Computed values

When a sheet of SnS (+3.2% uniaxial strain along a shortest lattice vector) is calculated with DFT-LDA (remark: doubtful: the k-points may have missed a band edge, or a crossing of bands), the ionization potential is 4.85 eV. When a free-standing 2D crystal of PbO is calculated with DFT (r2SCAN), the ionization potential is 4.74 eV. When a free-standing 2D crystal of ordered SnS0.5Se0.5 is calculated with DFT (PBEsol), the ionization potential is 4.36 eV. We ran DFT (PBEsol) on a free-standing 2D crystal of ordered In0.5Ga0.5Se0.25S0.25Te0.5 (remark: doubtful) and found that its ionization potential is 5.38 eV. When a free-standing 2D crystal of HfPtS4 (+1% biaxial strain in its plane) is calculated with DFT (PBE), the ionization potential is 6.05 eV. We ran PBE+D3(BJ) on a sheet of LiO4I and found that its ionization potential is 8.47 eV. We ran DFT (PBEsol) on a free-standing 2D crystal of ordered Cd0.5Hg0.5Br2 and found that its ionization potential is 7.15 eV. We ran DFT (r2SCAN) on a free-standing 2D crystal of ScTeCl and found that its ionization potential is 7.25 eV. When a sheet of In2TeSe is calculated with DFT (PBEsol) (remark: doubtful), the ionization potential is 5.61 eV. We ran DFT-LDA on a free-standing 2D crystal of ordered Hf0.5Ti0.5AsBr (+1% biaxial strain in its plane) (remark: doubtful) and found that its ionization potential is 5.55 eV. We ran HSE06@PBE on a free-standing 2D crystal of GaTe and found that its ionization potential is 5.67 eV. We ran DFT (PBEsol) on a free-standing 2D crystal of Zn2PCl (remark: doubtful) and found that its ionization potential is 4.08 eV. When a free-standing 2D crystal of BiSbTe3 (+0.5% biaxial strain in its plane) is calculated with DFT (PBE), the ionization potential is 5.16 eV. We ran DFT (r2SCAN) on a free-standing 2D crystal of ordered VSe1.5Te0.5 (-1.2% biaxial strain in its plane) (remark: doubtful) and found that its ionization potential is 5.04 eV. We ran rev-vdW-DF2 on a free-standing 2D crystal of InSbSe3 (remark: doubtful) and found that its ionization potential is 5.54 eV. When a free-standing 2D crystal of ordered GeSe0.5S0.5 is calculated with DFT (r2SCAN), the ionization potential is 4.31 eV. When a free-standing 2D crystal of SbInSe2Te is calculated with hybrid DFT (HSE06) (remark: doubtful), the ionization potential is 5.00 eV. When a free-standing 2D crystal of NaSbSeTe (+2.4% uniaxial strain along a shortest lattice vector, other dimensions held) is calculated with HSEsol, the ionization potential is 5.12 eV. We ran HSE06@PBE on a free-standing 2D crystal of SnSSe (+2.4% uniaxial strain along a shortest lattice vector) (remark: doubtful) and found that its ionization potential is 6.90 eV. When a free-standing 2D crystal of ordered Hf0.5Ti0.5SSe is calculated with revTPSS, the ionization potential is 5.68 eV. We ran DFT (r2SCAN) on a free-standing 2D crystal of ordered W0.5Mo0.5S2 and found that its ionization potential is 6.04 eV. When a sheet of Ga3Te2Se (+1.5% biaxial strain in its plane) is calculated with DFT-LDA (remark: doubtful), the ionization potential is 5.36 eV. We ran DFT (PBE) on a sheet of PtSe2 and found that its ionization potential is 5.73 eV. When a free-standing 2D crystal of SnPt2Se6 is calculated with DFT (PBEsol), the ionization potential is 5.43 eV. When a sheet of TiMo2S4Se2 (on the lattice of TiSn2S4Se2) is calculated with DFT (PBE) (remark: doubtful), the ionization potential is 5.81 eV. We ran DFT (PBE) on a free-standing 2D crystal of SnPbSSe (+1.5% biaxial strain in its plane) (remark: doubtful) and found that its ionization potential is 3.95 eV. We ran DFT (r2SCAN) on a sheet of GaS and found that its ionization potential is 6.51 eV. When a free-standing 2D crystal of ZrSn2S6 (-0.5% biaxial strain in its plane) is calculated with DFT (PBE), the ionization potential is 6.62 eV. When a free-standing 2D crystal of ordered MoSe1.5S0.5 is calculated with DFT (PBE) (remark: doubtful), the ionization potential is 5.56 eV. When a sheet of SnS2 is calculated with SCAN, the ionization potential is 7.13 eV. When a free-standing 2D crystal of CrOBr is calculated with DFT (r2SCAN), the ionization potential is 6.03 eV. We ran vdW-DF on a sheet of CaCdCl4 and found that its ionization potential is 8.12 eV.